Computed values

[PET-MAD-S 1.6 (machine-learned potential)] monoclinic Cu2PbSTeSe in P21: B0 = 53 GPa
[PET-OMat-S (machine-learned potential)] tetragonal TaPt in P4/nmm: B0 = 226 GPa
[DFT-PBEsol] orthorhombic ScPtCu in Cmcm: B0 = 147 GPa
[DFT-PBEsol] orthorhombic ordered TiPTe0.5Se0.5 in Imm2: B0 = 117 GPa
[DFT-PBEsol] TaNbMoSi6 in P2: B0 = 200 GPa
[DFT-PBEsol] rhombohedral ordered Ga0.5Al1.5PBi in R3m: B0 = 55 GPa
[DFT-PBEsol] tetragonal SrLiZn in P4/nmm: B0 = 23 GPa
[PET-MAD-S 1.6 (machine-learned potential)] CsRbLi2HfSe4 in P2: B0 = 18 GPa
[SevenNet-l3i5 (machine-learned potential)] triclinic Na2ScInI4Br2 in P-1: B0 = 11 GPa
[DFT-r2SCAN] tetragonal AuHg2InTe4 in I-42m: B0 = 44 GPa
[DFT-PBEsol] orthorhombic Ca2MgRh2 in Immm: B0 = 69 GPa
[DFT-PBEsol] tetragonal LaYV2O8 in I-4: B0 = 144 GPa
[rVV10] trigonal Pt3ZrS5Te3 in P3m1: B0 = 46 GPa
[PET-MAD-S 1.6 (machine-learned potential)] rhombohedral ordered Hg0.4Zn0.6Se0.8Te0.2 in R3m: B0 = 51 GPa
[DFT-PBEsol] tetragonal ordered NbVGe0.5Si0.5 in P4mm: B0 = 201 GPa
[PET-OMAD-S (machine-learned potential)] ZrTe in P-6m2: B0 = 100 GPa
[MACE-MPA-0 (machine-learned potential)] tetragonal Mo2RuNi in I4/mmm: B0 = 250 GPa
[PET-OMAD-S (machine-learned potential)] tetragonal Ga2AlBN4 in P-42m: B0 = 221 GPa
[DFT-PBEsol] trigonal Mg6S5Se in P-3m1: B0 = 76 GPa
[DFT-PBEsol] LiMgHgAs in F-43m: B0 = 54 GPa
[DFT-PBEsol] KLiZnTe2 in P3m1: B0 = 26 GPa
[DFT-PBEsol] Cd5ZnSTe5 in P3m1: B0 = 44 GPa
[DFT-PBEsol] cubic Hf2NbPt in Fm-3m: B0 = 172 GPa
[DFT-PBEsol] CrFeB8 in P2/m: B0 = 288 GPa